Computed values

Task: estimate the SCAN+rVV10 result for Y3Fe4Ga4 in I-42m.
Answer: average DOS within approximately ±0.4 eV of the Fermi level 0.715 states/eV per atom, spin polarisation near the Fermi level -8.27 % and maximum spin magnetic moment on a single atom 2.280 μB

Q: What does HSEsol give for a vanadium dopant on a tantalum site (8-fold site) in Ta4Al3 in P6/mmm (sublattice concentration 1/16)?
A: The average DOS within approximately ±0.4 eV of the Fermi level is 0.586 states/eV per atom.